First-principles data

Q: What does HSE06//r2SCAN+rVV10 give for the removal of one surface atom as SiH4(g) on H/4H-SiC(11-20) at 29.8 H per nm², starting from the bare surface (in-plane supercell area: 1.07 nm2) (remark: not checked against measurements; a rebuilt layer, which a real surface needn't reach; an upper bound)?
A: The removal energy (at the easiest site found, with any ligands taken from the surface) is 2.23 eV.

Task: estimate the RPBE//r2SCAN+rVV10 result for the removal of one surface atom as TiF4(g) on TiO2 (anatase) (001) surface, clean before treatment, with O loss of 7.0 atoms/nm² compensated by 2 F per lost O (in-plane supercell area: 1.28 nm2) (remark: not checked against measurements; an upper bound; the starting surface has a lower form).
Answer: removal energy (at the easiest site found, with any ligands taken from the surface) 0.96 eV